r²SCAN ΔSCF predicts that an As_Hf center in monoclinic HfO2 (charge -1, atom: O with 1 As at 1.87 Å and 2 Hf at 2.11 to 2.12 Å, 1.9 Å from the defect) (remark: such values missed their lab check) has a core-level O 1s binding-energy shift (relative to the same site in the perfect crystal) of 0.41 eV, a core-level O 1s binding-energy shift (relative to the mean over O's sites in the perfect crystal) of 0.16 eV, an initial-state part of the O 1s shift (relative to the same site in the perfect crystal) of 0.51 eV and a final-state (screening) part of the O 1s shift (relative to the same site in the perfect crystal) of -0.10 eV. RPBE predicts that the jump of one host Nb atom into a neighboring Nb vacancy in Nb3Al (Pm-3n) (3.18 Å jump with fractional vector -0.25, 0.5, -0.25) (remark: not checked against measurements; the lattice has imaginary phonons in one or more functionals) has an energy barrier of 1.26 eV. PBE0-D3(BJ)/SMD//B3LYP-D4 with 12 explicit outer waters gives the aqueous equilibrium [In(C3H4N2)(H2O)5]³⁺ ⇌ [In(C3H4N2)(OH)(H2O)4]²⁺ + H⁺ (ligand, in any protonation state: pyrazole) (remark: the same calculation in ωB97M-V/SMD missed its lab check; the method's mean absolute error on like measurements is 2.2 log units; a structure keeps a stray imaginary mode) a pKa at 25 °C of 1.3. r²SCAN on r²SCAN+rVV10 geometries gives a C atom (in C11H22HfN3; bonded to H and 2 C) of reacted HfCp(NMe2)3 (split into C11H22HfN3 (on Al and Ru) and H (on Ru)) on clean RuAl(110) slab (coverage 1.00 per nm²) (remark: other products may be lower) a Bader charge of C (ground state) of -0.14 e, a Bader charge of C (with the core hole, counting its charge) of -1.25 e and an adsorbate's gain of Bader electrons with the core hole (which overstates the charge transfer) of 0.75. DD-r²SCAN predicts that a Si_In-O_i pair in cubic In2O3 (in its lowest form at each charge) (remark: not checked against measurements) has a relaxation volume (charge -1, Fermi level at the valence band top) of 5.6 Å³, a relaxation volume (charge -1, Fermi level at the conduction band bottom) of -0.1 Å³, a slope of the formation energy with tensile biaxial strain in the (001) plane (charge -1, Fermi level at the valence band top, minimum over orientations) of -123 meV/%, a slope of the formation energy with tensile biaxial strain in the (001) plane (charge -1, Fermi level at the valence band top, maximum over orientations) of -8 meV/%, a slope of the formation energy with tensile strain under uniaxial stress along [110] (charge -1, Fermi level at the valence band top, minimum over orientations) of -146 meV/% and a slope of the formation energy with tensile strain under uniaxial stress along [110] (charge -1, Fermi level at the valence band top, maximum over orientations) of 81 meV/%. ωB97M-V//ωB97X-D3(BJ) gives the reactant complex of the gas-phase oxidative addition Ir(C2H4)Cp + H2O → IrH(C2H4)Cp(OH) (singlet) (remark: not checked against measurements) an enthalpy at 298 K relative to the separated reactants of -66.4 kJ/mol. collision theory for hard spheres 5 Å across predicts that the gas-phase ligand exchange Ni(acac)2 + AlCl3 → Ni(acac)Cl + Al(acac)Cl2 (acac: acetylacetonate) (remark: not checked against measurements; no saddle was found, and the real rate may be far lower) has a log10 of an upper bound on the rate constant in cm³ molecule⁻¹ s⁻¹ (100 °C, high-pressure limit) of -9.6, a log10 of an upper bound on the rate constant in cm³ molecule⁻¹ s⁻¹ (200 °C, high-pressure limit) of -9.6, a log10 of an upper bound on the rate constant in cm³ molecule⁻¹ s⁻¹ (300 °C, high-pressure limit) of -9.5 and a log10 of an upper bound on the rate constant in cm³ molecule⁻¹ s⁻¹ (400 °C, high-pressure limit) of -9.5. PBEsol on r²SCAN geometries predicts that an W atom inserted into amorphous Ti37Al27C36 (relaxed from the largest voids, mean over sites) (remark: the same calculation in r2SCAN missed its lab check; a learned potential made the glass; other atoms move most in some hops; single hops understate the barrier to diffusion) has a barrier of the easiest single hop of 1.30 eV and a solution energy at the easiest hop's saddle (against bulk W) of 1.96 eV.